First-principles data

Compound	Case	Theory	Remark	Interstitial-F binding energy (positive if bound) relative to 2 separate F_i 4.7 Å into amorphous SiO2, Fermi energy at the a-Al2O3 VBM [eV]
defect complex V_O + 2 F near the heterointerface of an amorphous Al2O3 film on amorphous SiO2	1.7 Å from interface 1 on the amorphous SiO2 side	HSE06	one site in one model; includes a wider rearrangement of the stack; its depth differs with its charge; not checked against measurements	7.62